Q: What does r2SCAN-D4/SMD//B3LYP-D4 with no outer waters give for the aqueous conversion of [Sb(C4H4O6)(OH)(H2O)] (seesaw, singlet, ligand bound by 1 alcohol O and 1 carboxyl O, protonated at alcohol O and carboxyl O) to [Sb(C4H3O6)(H2O)] (seesaw, singlet, ligand bound by 2 alcohol O and 1 carboxyl O, protonated at carboxyl O) (balanced by liquid water; ligand, in any protonation state: L-tartrate) (remark: not checked against measurements)?
A: The standard Gibbs free energy change at 25 °C is 10.0 kJ mol⁻¹.

Task: estimate the HISS result for an O vacancy in amorphous Ga-Zn oxide (Ga:Zn = 1:2) (mean over samples, Fermi level at the conduction band minimum, against ½O2) (remark: a learned potential made the glass; not checked against measurements).
Answer: formation energy at the most stable site in charge state +2 4.03 eV and formation energy at the most stable site in charge state 0 3.20 eV

Q: What does ωB97X-D3(BJ) give for the gas-phase reaction Si(OCH3)3(CH2CH2CH3) + HOSiH2OSiH2OH → Si(OCH3)2(CH2CH2CH3)(OSiH2OSiH2OH) + CH3OH (second reactant: a molecular model of a pair of neighbouring silanols; surface modeled: silica)?
A: The activation entropy at 298 K and 1 bar relative to the separated reactants on the singlet surface is -226.7 J/(mol K) and the ZPVE term in the enthalpy barrier for the singlet channel with respect to infinitely separated reactants is 1.4 kJ mol⁻¹.

Q: What does HSE06 give for an Ir-for-Al substitution in alpha-aluminum oxide (spin magnetic moments of 3 and 2 μB in charge states +3 and +2, respectively) (remark: such energies were too low in their lab check)?
A: The vertical emission energy for recombination of a conduction band electron with the defect in charge state +3 is 6.92 eV and the E$_{abs}$ for hole photoemission to the valence band from q = +3 (vertical) is 1.19 eV.

Task: estimate the r2SCAN+rVV10 result for the Ir(111)/Pca2_1-HfO$_2$(111)/Ir(111) junction in short circuit (single-domain film of 6 cation layers, sharp interfaces, fcc Ir electrodes strained to the film lattice, P relative to cubic fluorite) (remark: not checked against measurements).
Answer: min. principal electrode strain for lattice matching to the film (tensile > 0) -1.3 % and maximum in-plane principal strain applied to the electrode to match the film (positive for tension) 1.3 %

Task: estimate the HSE06 on r2SCAN geometries result for an O atom (neighbours Zn at 1.89 Å (which has 4 O), Zn at 1.96 Å (4 O), In at 2.09 Å (5 O), Zn at 2.19 Å (5 O); 2.5 Å from the defect) at an O vacancy (charge +2; the missing O was bonded to 3 In and 1 Zn; nearest metals In at 2.1 Å, In at 2.4 Å, Zn at 2.5 Å, In at 2.8 Å and Zn at 3.1 Å) in amorphous 2:1:1 indium-gallium-zinc oxide (remark: such values missed their lab check; a learned potential made the glass; includes a lasting rearrangement of the glass).
Answer: C_Q(¹⁷O) 3.00 MHz and asymmetry parameter of the nuclear quadrupole interaction 0.68

Q: What does transition-state theory with Eckart tunneling on ωB97M-V//ωB97X-D3(BJ) give for the gas-phase reaction Hf(MeCp)2(CH3)2 + SiH3OH → Hf(OSiH3)(MeCp)2(CH3) + CH4 (second reactant: a molecular model of a lone silanol, in its smallest model; surface modeled: silica) (remark: not checked against measurements)?
A: The log10 of the per-collision reaction probability at 100 °C in the high-pressure limit is -8.5, the log10 of the per-collision reaction probability at 200 °C in the high-pressure limit is -8.2, the log10 of the per-collision reaction probability at 300 °C in the high-pressure limit is -8.0 and the log10 of the per-collision reaction probability at 400 °C in the high-pressure limit is -7.8.

Task: estimate the RPBE + defect scattering theory result for La on Cu's site in Cu (Fm-3m).
Answer: dρ_0/dc (c → 0) 11.8 μΩ cm per at.%

Q: What does r2SCAN-D4//ωB97X-D3(BJ) give for the gas-phase dissociative ionization e⁻ + SiCl2(NHtBu) → SiCl(NHtBu)⁺ + Cl + 2 e⁻ (remark: not checked against measurements)?
A: The thermochemical threshold at 0 K is 11.12 eV.

Task: estimate the r2SCAN+rVV10 result for the reaction O-H* + SiPh(OMe)3 → O-SiPh(OMe)2* + MeOH (first ligand exchange) on monoclinic HfO$_2$($\bar{1}$11) with hydroxyl coverages of 2.3 OH/nm² (terminal) and 2.3 OH/nm² (bridging) (1.31 nm² surface cell) (remark: the saddle covers only a later part of the step).
Answer: TS distance between the H and O atoms that become bonded 1.26 angstrom, TS distance between the Si and O atoms that become bonded 1.76 angstrom, TS bond length of the O–H bond that is cleaved 1.12 angstrom, TS bond length of the Si–O bond that is cleaved 3.03 angstrom and lower bound on ν‡ (imaginary mode, absolute value) 181 cm⁻¹

Q: What does r2SCAN give for Lu-substituted wurtzite AlN (33.3% cation-site substitution) (film orientation (0001), -1% biaxial strain, Al$_{32}$Lu$_{16}$N$_{48}$ simulation cell, one quasi-random structure) (remark: not checked against measurements)?
A: The c-axis longitudinal acoustic velocity with piezoelectric stiffening is 6.72 km/s.

Q: What does HSE06 on r2SCAN+rVV10 geometries give for Be_Al at the 180° (11$\bar{2}$0) domain wall in wurtzite AlN (armchair 180° wall, charge state -1, A = 107 Å² per defect, wall moved as a whole and held flat) (remark: not checked against measurements)?
A: The total barrier to moving the same area of domain wall with no defect present is 2.017 eV.

Q: What does r2SCAN+rVV10 give for a single Cu adatom on Ti-substituted Co(0001) (Ti in 1/4 of the top layer) (remark: not checked against measurements; the added element's arrangement is assumed)?
A: The surface migration energy by the hopping mechanism, easiest direction is 0.594 eV.

Q: What does ωB97M-V without VV10//ωB97X-D3(BJ) give for gaseous AuMe(NH3) (name: ammine(methyl)gold) (remark: not checked against measurements)?
A: The rotationally averaged electronic polarisability in the static limit is 9.30 Å3.

Q: What does PBEsol give for Pca2₁ ZrO$_2$ with 6.25% Al on cation sites, compensated by vacancies on 1.56% of O sites ((001) layer, 0% biaxial strain, one quasi-random Zr$_{30}$Al$_2$O$_{63}$ structure, lowest polarization-inversion path found with no constraint on the path, 32 formula units) (remark: not checked against measurements)?
A: The energy barrier for polarization reversal is 20.8 meV per formula unit.

Q: What does r2SCAN give for a Zn atom (bonded to 4 O; 3.60 Å from the defect) at an O vacancy holding one H (charge -1; as H on metal; the missing O was bonded to 2 Ga and 1 Zn; nearest metals Zn at 1.6 Å, Ga at 1.8 Å, Ga at 1.9 Å, Zn at 3.2 Å and In at 3.3 Å) in amorphous InGaZnO$_4$ (remark: such values missed their lab check; a learned potential made the glass; it may ionize in a larger cell; metals trap two of the electrons, and in HSE06 such forms are almost never as stable as charge +1)?
A: The C_Q(⁶⁷Zn) is 26.4 MHz and the asymmetry parameter of the nuclear quadrupole interaction is 0.81.

Q: What does ωB97M-V//ωB97X-D3(BJ) give for the gas-phase dissociative electron attachment e⁻ + CH2NHMe → NHMe⁻ + CH2 (parent molecule: methylaminomethyl radical) (remark: not checked against measurements)?
A: The thermochemical threshold at 0 K is 3.89 eV.

Q: What does r2SCAN give for wurtzite AlN with Y on 16.7% of the cation sites ((0001) film at +1% biaxial strain, one quasi-random Al40Y8N48 cell, single domain) (remark: the same calculation in r2SCAN+rVV10 missed its lab check)?
A: The effective d$_{33}$ of a film clamped by its substrate, along the film normal is 7.02 pm/V.

Task: estimate the ωB97M-V//ωB97X-D3(BJ) result for the gas-phase dissociation Ir(C5Me5)(CO)2⁻ → Ir(C5Me5)(CO)⁻ + CO (remark: not checked against measurements; the ion is at best metastable; a dipole-bound anion wouldn't show in this basis).
Answer: ΔE of dissociation at 0 K 1.38 eV

Task: estimate the ωB97M-V/SMD//B3LYP-D4 result for the fourth transition state in the aqueous cleavage of the Si-O bond of Si(OH)3-OAs(OH)2 (a cluster model of arsenic-doped oxide) by HF with H3O⁺ (3 further explicit waters, etchant at 1 mol/L, its parts already together, associative path; at this point: Si-O breaks).
Answer: Si-O WBO (bond to leaving group) 0.19, partial charge on the central Si from IAO population analysis 1.97 e and leaving-oxygen IAO charge -0.80 e

Q: What does r2SCAN + spin-orbit coupling give for Re$_2$LaSi$_2$ (No. 74) (r2SCAN-optimized geometry with lattice parameters a < b < c)?
A: The mean Fermi velocity v$_F$ is 3.93 ×10⁵ m/s.

Task: estimate the HSE06 on r2SCAN+rVV10 geometries result for a bilayer of α-In2Se3-type Ga2S3 (fourfold side up) on α-In2Se3-type Ga2S3 (fourfold side down) in AbBcA CaBbC stacking (bottom-up stacking notation, uppercase anions) (remark: not checked against measurements).
Answer: calculated band gap 2.6 eV

Q: What does scalar-relativistic LDA give for an isolated Be⁰–Sc⁰ atom pair (lowest electronic state found, relative to the separated-atom limit) (remark: not checked against measurements)?
A: The pair interaction energy at an interatomic distance of 0.3 Å is 860.1 eV, the pair interaction energy at an interatomic distance of 0.35 Å is 593.6 eV, the pair interaction energy at an interatomic distance of 0.4 Å is 423.9 eV, the pair interaction energy at an interatomic distance of 0.45 Å is 313.1 eV, the pair interaction energy at an interatomic distance of 0.5 Å is 238.7 eV and the pair interaction energy at an interatomic distance of 0.6 Å is 147.8 eV.

Task: estimate the transition-state theory on r2SCAN+rVV10 result for the reaction Ru(chd)(CO)3 → Ru(chd)(CO)2* + CO* (Ru(chd)(CO)3 = tricarbonyl(1,3-cyclohexadiene)ruthenium) at a full inhibitor layer of acetylacetone (enol) (bound by Hacac → C5H7O2* + ½ H2; 3.4 per nm²) on TiN(100) (clean surface) (1.78 nm² periodic slab, gas held at 10 Pa) (remark: not checked against measurements; from a constrained structure, not a true saddle; its electronic state is in doubt; with estimated vibrations).
Answer: Arrhenius activation energy for reaction from the adsorbed state (250 °C) 3.11 eV, log10 of the pre-exponential factor for the reaction from the adsorbed state in s⁻¹ at 250 °C 11.3 and base-10 logarithm of the unimolecular rate constant from the adsorbed state in s⁻¹ at 250 °C -18.6

Q: What does rev-vdW-DF2 give for the reaction CH2C(O)CC(C)O* + O* → CHC(O)CC(C)O* + OH* on Mo(321) (remark: this method missed its lab check)?
A: The activation energy E$_a$ (reference: reactants adsorbed separately) is 1.16 eV.

Task: estimate the scalar-relativistic r2SCAN result for an isolated P⁰–As⁰ atom pair (lowest electronic state identified).
Answer: highest occupied molecular orbital energy at a separation of 1.1 Å -4.57 eV, highest occupied molecular orbital energy at a separation of 1.2 Å -5.13 eV, highest occupied molecular orbital energy at a separation of 1.3 Å -5.67 eV, highest occupied molecular orbital energy at a separation of 1.4 Å -6.12 eV, highest occupied molecular orbital energy at a separation of 1.5 Å -6.48 eV and highest occupied molecular orbital energy at a separation of 1.6 Å -6.74 eV

Q: What does HSE06 give for wurtzite AlN co-doped with Si on 2.08% of cation sites and C on 2.08% of anion sites (no applied stress, one SQS realization with cell contents Al$_{47}$SiCN$_{47}$) (remark: not checked against measurements)?
A: The lattice parameter a is 3.105 angstrom and the c lattice parameter is 4.969 angstrom.

Q: What does r2SCAN give for a Ga atom (bonded to 4 O; 3.94 Å from the defect) at an O vacancy holding one H (charge -1; as H on metal; the missing O was bonded to 1 In and 2 Ga; nearest metals Ga at 1.8 Å, Ga at 2.0 Å, Ga at 2.8 Å, In at 3.0 Å and Zn at 3.3 Å) in amorphous 1:3:2 indium-gallium-zinc oxide (remark: such values missed their lab check; a learned potential made the glass; metals trap two of the electrons, and in HSE06 such forms are almost never as stable as charge +1; includes a lasting rearrangement of the glass)?
A: The ⁷¹Ga QCC (C_Q) is 6.6 MHz and the asymmetry parameter of the nuclear quadrupole interaction is 0.44.

Q: What does LDA on rescaled PBEsol geometries give for the crystal surface cut parallel to the (7 $\bar{1}$ 1) plane of rhodium metal (No. 225) (unreconstructed (100) vicinal) (remark: not checked against measurements)?
A: The specific surface energy is 3.1 J/m^2.

Task: estimate the PBE0-D3(BJ)//ωB97X-D3(BJ) result for dissociative electron attachment to gas-phase PH(CF$_3$) forming CF$_3$⁻ and PH (remark: not checked against measurements).
Answer: thermochemical threshold at 0 K 1.25 eV

Task: estimate the ωB97X-D3(BJ) result for gaseous MoMe6⁺ (doublet, in loosely held pieces, cation of: hexamethylmolybdenum).
Answer: smallest Mo–C separation 2.013 angstrom

Task: estimate the PBE0-D3(BJ) result for gaseous PCl2(NEt2).
Answer: shortest centre–ligand P–Cl bond length 2.079 angstrom, longest P-Cl bond length, centre to ligand 2.098 angstrom, interatomic distance between the central phosphorus atom and the nitrogen atom of the ligand 1.649 angstrom, IAO atomic charge at the P centre 0.79 e and Q$_{Bader}$ of the central P 1.80 e